Crystal  Space group  Method  Formation energy with respect to competing phases [meV atom⁻¹]
zinc titanium oxide (Zn$_6$Ti$_{13}$O$_{32}$)  R3  HSE06  30